Task: estimate the r2SCAN result for Ti₄MnSb₂ [#140].
Answer: Bader volume averaged over Ti sites 12.2 Å³, Bader volume averaged over Mn sites 18.8 Å³ and Bader volume averaged over Sb sites 33.0 Å³

Task: estimate the r2SCAN result for Zr5Cd3 [P4/mmm].
Answer: electronic density of states at the Fermi level N(EF) 0.80 per eV per atom